compound & method & most stable charge state for E_F at midgap [e] \\
\hline
free-standing 2H-MoS₂ monolayer with an adsorbed Nb atom & rev-vdW-DF2 & 0.00 \\